1. SiH2Cl on EtCp-precovered (1.9 nm⁻²) Ni/Si-terminated NiSi(111), supercell area of 1.54 nm²: RPBE//rev-vdW-DF2 (remark: the same calculation in rev-vdW-DF2 missed its lab check on clean surfaces; the clean surface's cell may differ in width) shift in adsorption energy vs. the clean surface (positive if weaker) -0.01 eV